## amorphous AlF3, reaction Al* + 3 F* + Al(CH3)3(g) → Al vacancy + AlF2(CH3)(g) + AlF(CH3)2(g) at a top Al atom (originally bonded to 5 F), 1.39 nm² cell
RPBE//r2SCAN+rVV10 results
remark: r2SCAN+rVV10 missed its lab check on which materials etch; one site of one small amorphous model
overall reaction energy per atom removed: 2.00 eV

## β-ZrF4(100), reaction Zr* + 4 F* + 3 HBr(g) → Zr vacancy + ZrFBr3(g) + 3 HF(g) at a top Zr atom (originally bonded to 6 F), 1.54 nm² cell
ωB97M-V//r2SCAN+rVV10 results
remark: r2SCAN+rVV10 missed its lab check on which materials etch
overall reaction energy per atom removed: 4.13 eV